Computed values

* Ti3Ta2Ga2C4 (R-3m), compare: mixture: GGA-PBE PBE-optimized volume 12.80 Å3/atom, formation energy ΔE$_{f}$ at the Perdew–Burke–Ernzerhof level -0.695 eV per atom
* Lu3InSe6 (C2/m): r²SCAN+rVV10 average volume per atom 26 Å3/atom
* GaZrTe (I4/mmm): r²SCAN+rVV10 average volume per atom 21 Å3/atom
* Np2SbAs (R-3m): r2SCAN meta-GGA total magnetic moment per atom 2.0 μB per atom